Simulation summary

Within r²SCAN, Ca$_{3}$Pd$_{6}$PtB$_{2}$ in R$\bar{3}$m is found to have an imaginary part of the interband dielectric function at 3 eV of 8.1 and an imaginary part of the interband dielectric function at 5 eV of 5.6.
Within r²SCAN, Ta4Mn5Al in P4/mmm is found to have an imaginary part of the interband dielectric function at 3 eV of 23 and an imaginary part of the interband dielectric function at 5 eV of 14.
TaNbMo$_{14}$ in Cmmm was studied in r²SCAN, where its imaginary part of the interband dielectric function at 3 eV equals 23 and its imaginary part of the interband dielectric function at 5 eV equals 20.
CaMg9Al3 in C2/m was studied in r²SCAN, where its imaginary part of the interband dielectric function at 3 eV equals 5.9 and its imaginary part of the interband dielectric function at 5 eV equals 1.6.
Ba$_{3}$Cu$_{4}$Ga$_{2}$ in C2/m was studied in r²SCAN, where its imaginary part of the interband dielectric function at 3 eV equals 5.7 and its imaginary part of the interband dielectric function at 5 eV equals 4.3.
CrMnFeAl in R3m was studied in r²SCAN, where its imaginary part of the interband dielectric function at 3 eV equals 18 and its imaginary part of the interband dielectric function at 5 eV equals 7.6.
PdZr$_{2}$S$_{4}$ in Fd$\bar{3}$m was studied in r²SCAN, where its imaginary part of the interband dielectric function at 0.5 eV equals 15, its imaginary part of the interband dielectric function at 0.75 eV equals 8.7, its imaginary part of the interband dielectric function at 1 eV equals 9.3, its imaginary part of the interband dielectric function at 1.25 eV equals 17, its imaginary part of the interband dielectric function at 1.5 eV equals 15 and its imaginary part of the interband dielectric function at 2 eV equals 14.
Ca$_{8}$PdAg$_{2}$ in C2/m was studied in r²SCAN, where its imaginary part of the interband dielectric function at 3 eV equals 3.6 and its imaginary part of the interband dielectric function at 5 eV equals 3.6.
Within r²SCAN, CeGa in Cmcm is found to have an imaginary part of the interband dielectric function at 3 eV of 9.0 and an imaginary part of the interband dielectric function at 5 eV of 9.7.
Within r²SCAN+rVV10, Ag$_{2}$SbBr$_{6}$ in Pnnm is found to have an imaginary part of the interband dielectric function at 3 eV of 1.2 and an imaginary part of the interband dielectric function at 5 eV of 4.7.
Within r²SCAN, Mg$_{4}$Ag$_{2}$Zn in R$\bar{3}$m is found to have an imaginary part of the interband dielectric function at 0.5 eV of 92, an imaginary part of the interband dielectric function at 0.75 eV of 56, an imaginary part of the interband dielectric function at 1 eV of 31, an imaginary part of the interband dielectric function at 1.25 eV of 25, an imaginary part of the interband dielectric function at 1.5 eV of 23 and an imaginary part of the interband dielectric function at 2 eV of 27.
Hf3Au2Al in Fd-3m was studied in r²SCAN, where its imaginary part of the interband dielectric function at 3 eV equals 9.4 and its imaginary part of the interband dielectric function at 5 eV equals 9.6.